First-principles data

HF-induced Si–O scission of Si(NH2)2(OH)-OSiH3 (SiON cluster model) in water, 3 added explicit waters, c(etchant) = 1 mol/L, along the associative path / r²SCAN-D4/SMD//B3LYP-D4 (remark: this method missed its lab check) / Gibbs energy of the reactant complex relative to the separated reactants (25 °C) -9.8 kJ/mol / Gibbs energy of the first transition state relative to the separated reactants (Si-O forms, 25 °C) 18.9 kJ/mol / Gibbs energy of the first intermediate relative to the separated reactants (adduct, 25 °C) -8.0 kJ/mol / Gibbs energy of the second transition state relative to the separated reactants (2 H transfers, 25 °C) -0.3 kJ/mol / Gibbs energy of the second intermediate relative to the separated reactants (adduct, 25 °C) -9.9 kJ/mol / Gibbs energy of the third transition state relative to the separated reactants (3 H transfers, 25 °C) -7.5 kJ/mol
Si–Si scission by HF(aq) in SiH3-SiH3 (Si cluster model), 3 added explicit waters, c(etchant) = 1 mol/L, along the associative path / ωB97M-V/SMD//B3LYP-D4 (remark: this method missed its lab check) / Gibbs energy of the reactant complex relative to the separated reactants (25 °C) 28.9 kJ/mol / Gibbs energy of the intermediate relative to the separated reactants (adduct, 25 °C) 85.7 kJ/mol / Gibbs energy of the second transition state relative to the separated reactants (Si-Si breaks and 2 H transfers, 25 °C) 108.3 kJ/mol / Gibbs energy of the product complex relative to the separated reactants (25 °C) -65.5 kJ/mol